Compound; Space group; System; Theory; Remark; Result
NF3 on an initially clean (111) surface of CoSi2, topmost layers Si-Co-Si; -; coverage 0.91 per nm², reacted: split into N (on Co and Si) and 3 × F (on Si), 3 F-N bonds opened; vdW-DF2; "not checked against measurements; other products may be lower"; reactive adsorption energy from the gas (negative if exothermic) -10.51 eV
amorphous indium gallium zinc oxide with an atomic ratio of In:Ga:Zn = 4:1:1; -; "O atom (bonded to 2 In and 1 Ga; 1.80 Å from the defect) at an O vacancy holding one H (charge -1; as H on metal; the missing O was bonded to 2 In and 2 Ga; nearest metals Ga at 1.8 Å, Ga at 2.2 Å, In at 2.3 Å, In at 2.3 Å and Ga at 3.4 Å)"; LAK on r2SCAN geometries; "such values missed their lab check; a learned potential made the glass; the structure isn't a minimum in HSE06; it may ionize in a larger cell; metals trap two of the electrons, and in HSE06 such forms are almost never as stable as charge +1"; ¹⁷O NMR quadrupolar coupling parameter C_Q 5.74 MHz
Si-terminated fluorite CoSi2(111) / MnP-type NiSi(010) junction; -; stacking from bottom to top, 9:4 coincidence cell, strain ≤ 2.3%, close-packed rows rotated by 14° from one crystal to the next; LAK + Landauer transport; "the same calculation in r2SCAN missed its lab check on sharp joins of pure metals; an idealized interface"; "Sharvin-corrected specific resistance 2.35 fΩ m²; ⟨R⟩ for electrons incident from the bottom CoSi2 68.1 %; mean backscattering probability for electrons from the upper NiSi 53.0 %; areal Landauer conductance 0.2572 ×10¹⁵ S/m²"
amorphous In-Ga-O with In:Ga = 2:1; -; Ga atom (bonded to 5 O at 1.92 to 1.97 Å), defect-free, melt-quenched sample 1; r2SCAN with semicore states; "such values missed their lab check; a learned potential made the glass"; C_Q(⁷¹Ga) 23.4 MHz
NbSi2; P6222; slip by 1/3[2-1-10] on (01-10), between atomic planes 0.66 Å apart; RPBE on r2SCAN geometries; not checked against measurements; unstable stacking energy, atoms relaxed only perpendicular to the fault plane 2575 mJ/m²
o-HfO2 (Pca2₁, polar); -; (001) film, 0% epitaxial strain; r2SCAN+rVV10; -; "ρ 10.560 g/cc; effective polar-mode frequency 312 cm⁻¹"
a regular O atom near the interface of amorphous HfO2 on amorphous InGaZn4O7; -; 2.7 Å into the amorphous InGaZn4O7 from interface 1, total charge +1, reaction: O-H → H on another O, sought towards the channel's middle; r2SCAN; "one path at one site in one model; not checked against measurements"; "Ea (forward) 0.37 eV; reverse reaction barrier 0.33 eV; reaction energy (negative = exothermic) 0.05 eV"
pristine Cu(111); -; "dichlorobis(cyclopentadienyl)hafnium adsorbed on a full inhibitor layer of acetylacetone (enol) (bound by Hacac → C5H7O2* + ½ H2; 2.7 per nm²), less one molecule per cell,, cell footprint 1.48 nm²"; r2SCAN+rVV10; "not checked against measurements; the inhibitors move aside, over an unknown barrier"; E_ads of the molecule (negative = bound) -1.03 eV
polar o-HfO2 (Pca21) with 12.5% Y on the cation sublattice, 3.12% compensating vacancies on the O sublattice and sequential dopant filling of neighboring cation planes normal to the a axis; -; fully relaxed Hf28Y4O62 supercell; r2SCAN+rVV10; -; "mean Bader charge on Y atoms 2.24 e; mean Bader charge on Hf atoms 2.72 e; mean Bader charge on O atoms -1.37 e"
the aqueous cleavage of the Zr-O bond of Zr(OH)3-OZr(OH)3 (a cluster model of ZrO2) by H3PO4; -; 3 further explicit waters, etchant at 1 mol/L, a path on which the metal first binds the new group; PBE0-D3(BJ)/SMD//B3LYP-D4; "this method missed its lab check; includes the metal's uptake of water; the metal may hold too few waters; forms with a further bridge, which can be much lower, were left out"; "Gibbs free energy of the third intermediate (bond intact, new non-water ligand on the metal) relative to the separated reactants at 25 °C -89.4 kJ mol⁻¹; Gibbs energy of the fourth intermediate relative to the separated reactants (with the bond whole and a new group other than water on the metal, 25 °C) -98.7 kJ/mol; ΔG(TS5, Zr-O breaking) at 25 °C relative to separated reactants -46.7 kJ mol⁻¹; free energy of the product complex with respect to the isolated reactants at 25 °C -74.7 kJ mol⁻¹"
CH3C overlayer on Ti5Si3(0001) with both Si and Ti exposed; -; 1.44 nm² of surface per periodic cell; optB88-vdW//rev-vdW-DF2; "not checked against measurements; the program warned about an electronic state"; mean energy of formation per adsorbate from CH4(g) and H2(g) at 0.7 per nm² 0.71 eV
reaction Al(CH3CH(CH3)O)(CH3)2* → Al(CH3CH(CH3)O)(CH3)* + CH3* on Al-terminated γ-TiAl(110); -; -; harmonic transition-state theory on rev-vdW-DF2; this method missed its lab check on barriers; "200 °C forward rate constant, log10(k/s⁻¹) 12.5; 300 °C forward rate constant, log10(k/s⁻¹) 12.5; 400 °C forward rate constant, log10(k/s⁻¹) 12.6; log10 of the reverse rate constant in s⁻¹ at 300 °C, per site at unit coverages 11.4; log10 γ at 300 °C, γ = reaction probability per gas-surface collision 0.0"
AlN(0001) with its topmost Al atoms 75% NH2-capped and 25% NH3-capped, following MoF6 chemisorption via N-H* + MoF6 → N-MoF5* + HF; -; reaction MoF5* + H2 → MoHF4* + HF, cell footprint 1.00 nm²; ωB97M-V//r2SCAN+rVV10; "not checked against measurements; the polar slab has an unscreened field; the precursor's own reaction is doubtful; the reference surface relaxed to a lower form"; ΔEr for non-interacting reactants going to non-interacting products 0.76 eV
Si; -; Ag_Si-H_i complex, charge -1, spin 1/2, about Cs symmetry, nucleus: H with 1 Si at 1.55 Å and 1 Ag at 1.76 Å, part of the defect, 2.92 Å from the atom with the most spin; HSE06; not fully relaxed; "weakest principal component of the ¹H hyperfine interaction 0.31 MHz; ¹H A-tensor principal component of second-largest magnitude 0.81 MHz; largest-magnitude principal value of the ¹H hyperfine tensor -4.06 MHz"
gas-phase reaction ZnH(OMe) → ZnH2 + HCHO; -; -; PBE0-D3(BJ); not checked against measurements; "enthalpy of activation, ΔH‡, at T = 298 K for one step 150.0 kJ mol⁻¹; ΔS‡ (298 K, 1 bar), one step -9 J/(mol K)"
ZrB2; P6/mmm; Ru impurity, rich conditions defined by equilibrium with the elemental solids or by vacancy formation energies falling to zero, other intermetallic or compound phases disregarded; PBEsol on r2SCAN geometries; "the same calculation in r2SCAN missed its lab check; may not be converged with the cell's size; this route is in doubt"; "Q (V_Zr mechanism, equilibrium, Zr-rich, from the most stable site) 10.57 eV; Q (V_Zr mechanism, equilibrium, B-rich, from the most stable site) 7.08 eV"